DFT results

Y2Pd4In3 (space group P-3m1, no. 164) by HSE06 => density of states N(E) averaged over approximately EF ± 0.2 eV 0.332 states/eV per atom
Ca6SO2Br6 (space group P-31m, no. 162), constrained to the Ca6SO2Cl6 lattice by rVV10 => bulk modulus B0 58 GPa
iron(III) bromide (space group R-3, no. 148) by HSE06 (remark: not the ground state) => calculated bandgap energy 2.19 eV
cadmium germanium arsenide (space group P-4m2, no. 115) by PET-OMat-S (machine-learned potential) => mean atomic volume 26.6 Å3/atom
TiVB6 (space group Cm, no. 8) by r²SCAN => ΔEf -0.55 eV per atom
Hf2ZrTiO8 (space group Pmm2, no. 25) by PBEsol => mean atomic volume 19.6 Å3/atom
CoGaGe (space group P4/nmm, no. 129), ε_biax = -2.4% in the (001) plane by PBEsol => lattice parameter a 3.826 Å, unit cell dimension c 5.529 Å, crystallographic density Dx 8.260 g/cc, average distance from each atom to its closest neighbor 2.438 Å, shortest Ge nearest-neighbour distance 2.420 Å, distance from germanium to the furthest atom in its first coordination sphere 3.056 Å
MgHgPb2As4 (space group I-4, no. 82), ε_biax = +0.5% in the (001) plane by MACE-MPA-0+D3(BJ) (machine-learned potential) => E_strained − E_unstrained 0.123 meV/atom, average of the two in-plane principal stresses (tension taken as positive) 0.135 GPa
W2MoVTe8 (space group P3m1, no. 156), (0001) plane strained biaxially by +1.5%, remaining dimensions unchanged by HSE06 => maximum spin magnetic moment on a single atom 1.475 μB
Cu2RhBr6 (space group R-3, no. 148), constrained to the Cu2RhCl6 lattice by rVV10 => average distance from each atom to its closest neighbor 2.517 Å, mean bond length between the Br site and its 2 nearest neighbours 2.536 Å
PtAgCuAl (space group Pmmm) by LDA => ΔEf -0.39 eV per atom
KBaHgBi (space group F-43m, no. 216) by TM => mean atomic volume 35.7 Å3/atom
Zn2HgS2Te (space group I-4m2, no. 119), external pressure of 1.5 GPa by Stillinger-Weber (force field) => mean atomic volume 24.1 Å3/atom
Y6Ga3O2 (space group I4/mmm, no. 139) by HSE06 (remark: without LO-TO splitting) => highest phonon wavenumber at q = 0 (without LO–TO splitting) 352 cm-1
BaLaZnNbO6 (space group P1, no. 1), uniaxial [001] strain of -1% by HSE06 => calculated bandgap energy 4.87 eV
RuPt3 (space group Pm-3m, no. 221) by WC => mean atomic volume 14.7 Å3/atom